DFT results

PET-OMat-S (machine-learned potential) gives a (0001) slab of β-Ge₃N₄ [P6₃/m, hexagonal] (6.2 Å thick film) a surface formation energy of 1.88 J/m^2.

PET-OMat-S+D3(BJ) (machine-learned potential) gives SeS₂ [C2, monoclinic] a volume per atom of 23.7 Å3/atom.

DFT-PBE gives SnGe₅ [C2/m, monoclinic] a volume per atom of 25.9 Å3/atom.

DFT-PBEsol gives HfTaZrN₃ [P3m1, trigonal] a length of lattice vector a of 3.165 Å and a cell parameter along the c axis of 7.723 Å.

HSE06@PBE gives a two-dimensional structure of WMoO₆ [Pm, monoclinic] (thickness of 2 layers) a calculated E_g of 2.33 eV.

DFT-PBE predicts that the (10-10) surface of wurtzite InN [P63mc] (9.3 Å film) has a surface formation energy of 1.17 J/m^2.

DFT-PBEsol gives a neutral Se vacancy in Cd3SeTe2 [C2] (24-atom cell) (remark: doubtful: the average over energy may be far from the value at the Fermi level itself, and can even change the other way) an electronic DOS in a window of about ±0.4 eV centered on the Fermi energy of 0.017 states/eV per atom.

HSE06@PBE gives the (11-20) surface of GeSnSTe [R3m] (4.2 Å film) a calculated minimum direct band gap of 1.938 eV.

DFT (r2SCAN) gives Ta₂Mo₈Ge₃Si₃ [C2, monoclinic] a D_calc of 9.938 g/cm3, a ⟨d_NN⟩ of 2.533 Å, a length of lattice vector a of 10.97 Å, a cell length b of 9.765 Å, a cell parameter along the c axis of 5.022 Å and an interaxial angle β in the conventional cell of 117.2 °.

PBE0 predicts that a neutral interstitial lithium atom in wurtzite MgTe (supercell of 36 atoms) has a calculated largest spacing between adjacent energy levels near the Fermi level of 2.250 eV, a calculated HOMO-LUMO energy gap ΔE_HL of 0.912 eV, a total spin magnetic moment of the cell of 1 μB and a largest local magnetic moment (spin contribution) of 0.033 μB. Measurements on undoped MgTe (β, wurtzite, P63mc) find a band gap of 3.49 eV (direct).

DFT (LDA) gives a (100) slab of Li₂CaSiO₄ [I4̄2m, tetragonal] (7.6 Å thick film) an electron affinity χ of 3.57 eV.

DFT-PBEsol gives potassium substituting for calcium in Na₂CaOF₂ [P4/mmm, tetragonal] (1 in every 4, with +1% equibiaxial strain parallel to (001) in the ordered crystal's frame) a calculated largest spacing between adjacent energy levels near the Fermi level of 2.235 eV and a calculated HOMO-LUMO energy gap ΔE_HL of 0.000 eV.

DFT (r2SCAN) gives hafnium substituting for scandium (site 3 of 4) in YSc₄InN₆ [Cm, monoclinic] (substitution level 1/8) a length of lattice vector a of 16.84 Å, a cell length b of 3.254 Å, a cell parameter along the c axis of 5.632 Å, a mean distance between the dopant and its 6 nearest neighbours of 2.239 Å and a relative variation of the volume per atom of -0.019 %.

DFT-PBEsol predicts that the (101) surface of RbFe2As2 [I4/mmm] (3.6 Å film) has an electronic DOS in a window of about ±0.2 eV centered on the Fermi energy of 0.648 states/eV per atom and a largest local magnetic moment (spin contribution) of 2.111 μB.

DFT-PBE gives a (001)-cut slab of TiSe (thickness ≈ 9 Å, S substituted for the outermost Se) a ⟨d_NN⟩ of 2.509 Å, a distance between the outermost atomic planes of 7.912 Å and a distance from a substituent to the closest unsubstituted atom of the slab of 2.484 Å.

DFT-PBE predicts that a (112̄0) slab of HfZrN₂ [P6̄m2, hexagonal] (9.5 Å thick film) has a workfunction of 3.81 eV.